DFT results

Calculations on GaMnGe (P4/nmm, #129) with PET-OMat-S (machine-learned potential) yield a lowest optical phonon frequency at Γ (imaginary shown as negative) of 86.35 cm⁻¹.

Calculations on PbSnAu2Cu2O4 (C2, #5) with SevenNet-l3i5 (machine-learned potential) yield a lowest optical phonon frequency at Γ (imaginary shown as negative) of 36.83 cm⁻¹.

Calculations on NaPbSb (F-43m) with MACE-MPA-0 (machine-learned potential) yield a lowest optical phonon frequency at Γ (imaginary shown as negative) of 88.91 cm⁻¹.

Calculations on PbSiO3 (Pm-3m) (-4.5% biaxial strain in the (001) plane) with LDA yield a lowest optical phonon frequency at Γ (imaginary shown as negative) of -246.9 cm⁻¹, a one-third of the trace of the high-frequency dielectric tensor of 6.000, a static refractive index n(0) averaged over directions of 2.450 and a n_e − n_o of -0.068. Experimentally, unstrained PbSiO3 (alamosite, P2/c) has a size of the birefringence of 0.021 (single crystal, at 589 nm). Experimentally, unstrained PbSiO3 (monoclinic) has a refractive index of 1.961 (at 589 nm, anisotropic crystal).

Calculations on bismuth vanadate (I41/a, #88) (lattice fixed to that of InVO4) with HSE yield a lowest optical phonon frequency at Γ (imaginary shown as negative) of 82.85 cm⁻¹.

Calculations on IrCu (R-3m) with LDA yield a lowest optical phonon frequency at Γ (imaginary shown as negative) of 137.8 cm⁻¹.

With GGA-PBEsol, we obtain for yttrium oxytelluride (I4/mmm, #139) (+0.8% isotropic strain within the (110) plane) a lowest optical phonon frequency at Γ (imaginary shown as negative) of 64.54 cm⁻¹.

With GGA-PBEsol, we obtain for defect chalcopyrite manganese thiogallate (+1.5% isotropic strain within the (001) plane) a lowest optical phonon frequency at Γ (imaginary shown as negative) of 100.3 cm⁻¹.

Calculations on Nb3VO10 (Pm) with rVV10 yield a lowest optical phonon frequency at Γ (imaginary shown as negative) of -93.90 cm⁻¹.

Calculations on Sn3S3Se2Te (P3m1, #156) (lattice fixed to that of Zr3S3Se2Te) with r2SCAN+rVV10 yield a lowest optical phonon frequency at Γ (imaginary shown as negative) of 18.76 cm⁻¹.

With GGA-PBEsol, we obtain for Sc2Se3 (Immm) (-0.5% uniaxial strain along [010]) a lowest optical phonon frequency at Γ (imaginary shown as negative) of 70.47 cm⁻¹.

With LDA, we obtain for γ-gallium selenide (under uniaxial strain of +2% in the [1-100] direction, other dimensions fixed) a lowest optical phonon frequency at Γ (imaginary shown as negative) of 55.41 cm⁻¹.

Calculations on Bi4MgO8 (P-1, #2) (+1% isotropic strain within the (001) plane) with GGA-PBEsol yield a lowest optical phonon frequency at Γ (imaginary shown as negative) of 53.88 cm⁻¹.

Calculations on methane (I-43m, #217) (external pressure of 1.5 GPa) with PET-OMat-S+D3(BJ) (machine-learned potential) yield a lowest optical phonon frequency at Γ (imaginary shown as negative) of 226.4 cm⁻¹.

Calculations on Al3Co4Ge (P4/mmm, #123) (-3% (001) biaxial strain, out-of-plane dimension fixed) with GGA-PBEsol yield a lowest optical phonon frequency at Γ (imaginary shown as negative) of 125.1 cm⁻¹.

With LDA, we obtain for BSH (P21/m) a lowest optical phonon frequency at Γ (imaginary shown as negative) of 61.66 cm⁻¹.